DFT results

Crystal	System	Functional	Remark	Result
amorphous HfO2 with 6.7 OH per nm²	C atom (in C7H11HfN; bonded to 3 H and N; one of 2 alike) of the adsorbed product of the step O-H* + O-Hf(C5H5)(NMe2)2* → (O)2Hf(C5H5)(NMe2)* + HNMe2 (earlier: HfCp(NMe2)3 binds at O-H and loses NMe2 as HNMe2), coverage 0.84 per nm²	HSE06 ΔSCF on r2SCAN+rVV10 geometries	not checked against measurements; one small patch, and a learned potential made the glass; the product may have lower forms	carbon 1s binding energy relative to that of C bonded to 3 H and one N in cyclopentadienyl tris(dimethylamino)hafnium vapour -0.94 eV
OH-terminated α-cristobalite SiO2(101) with 4.9 single Si-OH groups per nm²	band of the antisymmetric Si-O stretch of O bonded to Ru and two Si (one mode per cell) at the reacting site after the step O-Ru(C5H5)* + H2O → O-Ru(OH)* + CpH (earlier: RuCp2 binds at O-H and loses Cp as CpH), in-plane cell area of 1.6 nm²	rev-vdW-DF2	the product may have lower forms	average interatomic distance in the bonds that stretch 1.667 angstrom